Calculated properties

According to HSE06, C on O's site next to Ti on In's site in bixbyite In2O3 (Ia-3) (charge +2, spin 1/2, on the In site with 6 O at a mean 2.19 Å, about C1 symmetry, nucleus: In with 5 O at 2.13 to 2.22 Å and 1 C at 2.46 Å, 2.46 Å from the atom with the most spin) (remark: the isotropic part lacks core polarization) has a principal ¹¹⁵In hyperfine value (smallest in size) of 289 MHz, a principal ¹¹⁵In hyperfine value (middle in size) of 291 MHz and a principal ¹¹⁵In hyperfine value (largest in size) of 374 MHz.